formula & case & method & remark & electronic energy of the quartet relative to the doublet [eV] \\
\hline
gaseous RuI2(CO)⁺ & doublet, cation of: carbonyldiiodoruthenium & PBE0-D3(BJ)//ωB97X-D3(BJ) & a ground state's spin is unsure & -0.07 \\
gaseous Ti(OMe)2⁻ & doublet, anion of: dimethoxotitanium & PBE0-D3(BJ)//ωB97X-D3(BJ) & - & 0.40 \\
gaseous Ru(tBu-dad)⁻ & doublet, anion of: (1,4-di-tert-butyl-1,4-diazabutadiene)ruthenium & B2GP-PLYP-D3(BJ)//ωB97X-D3(BJ) & - & 0.35 \\
gaseous NiH(dmap)⁺ & doublet, cation of: (1-dimethylamino-2-propoxo)hydridonickel & PBE0-D3(BJ)//ωB97X-D3(BJ) & - & 0.38 \\
gaseous RhCl(CO)⁺ & doublet, cation of: carbonylchlororhodium & PBE0-D3(BJ)//ωB97X-D3(BJ) & - & 0.31 \\
gaseous IrOF4 & name: tetrafluorooxoiridium & r2SCAN-D4//ωB97X-D3(BJ) & - & 0.02 \\
gaseous Mo(PF3)3⁺ & doublet, cation of: tris(trifluorophosphine)molybdenum & ωB97M-V//ωB97X-D3(BJ) & - & 0.20 \\
gaseous Ni(O2CH)2⁺ & doublet, cation of: bis(formato)nickel & B2GP-PLYP-D3(BJ)//ωB97X-D3(BJ) & spin-contaminated & 0.68 \\
gaseous Ru(allyl)I⁺ & doublet, cation of: (allyl)iodoruthenium & r2SCAN-D4//ωB97X-D3(BJ) & a ground state's spin is unsure & -0.13 \\
gaseous RuF2(NH2) & name: amidodifluororuthenium & r2SCAN-D4//ωB97X-D3(BJ) & a ground state's spin is unsure & -0.06 \\
gaseous Ru(OH)3 & name: trihydroxoruthenium & ωB97M-V//ωB97X-D3(BJ) & - & 0.45 \\
gaseous OsOF2⁺ & doublet, cation of: difluorooxoosmium & ωB97M-V//ωB97X-D3(BJ) & - & 0.53 \\
gaseous Ta(NMe2)2 & name: bis(dimethylamido)tantalum & r2SCAN-D4//ωB97X-D3(BJ) & - & 0.04 \\
gaseous Ti(OEt)2⁻ & doublet, anion of: diethoxotitanium & r2SCAN-D4//ωB97X-D3(BJ) & - & 0.33 \\
gaseous Fe(chd)(CO)2⁺ & doublet, cation of: dicarbonyl(1,3-cyclohexadiene)iron & B2GP-PLYP-D3(BJ)//ωB97X-D3(BJ) & - & 0.67 \\
gaseous CoMe(CO)2⁺ & doublet, cation of: dicarbonyl(methyl)cobalt & ωB97M-V//ωB97X-D3(BJ) & a ground state's spin is unsure & 0.04 \\
gaseous La(iPr-fmd)⁻ & doublet, anion of: (N,N'-diisopropylformamidinato)lanthanum & PBE0-D3(BJ)//ωB97X-D3(BJ) & - & 0.31 \\
gaseous Co(CO)(NO)⁺ & doublet, cation of: carbonyl(nitrosyl)cobalt & ωB97M-V//ωB97X-D3(BJ) & spin-contaminated & 0.15 \\
gaseous Ir(hfac)⁻ & doublet, anion of: (hexafluoroacetylacetonato)iridium & r2SCAN-D4//ωB97X-D3(BJ) & - & 0.57 \\
gaseous ReH4 & name: rhenium tetrahydride & B2GP-PLYP-D3(BJ)//ωB97X-D3(BJ) & - & 0.22 \\
gaseous Rh(thd)⁻ & doublet, anion of: (2,2,6,6-tetramethyl-3,5-heptanedionato)rhodium & B2GP-PLYP-D3(BJ)//ωB97X-D3(BJ) & a ground state's spin is unsure & -0.13 \\
gaseous FeF2(CO)3⁻ & doublet, anion of: tricarbonyldifluoroiron & B2GP-PLYP-D3(BJ)//ωB97X-D3(BJ) & the quartet is spin-contaminated, so the true gap may differ much; a ground state's spin is unsure; spin-contaminated & 0.78 \\
gaseous Ru(C6H6)⁺ & doublet, cation of: (benzene)ruthenium & ωB97M-V//ωB97X-D3(BJ) & - & 0.37 \\
gaseous RuCl2(NH2) & name: amidodichlororuthenium & PBE0-D3(BJ)//ωB97X-D3(BJ) & - & 0.11 \\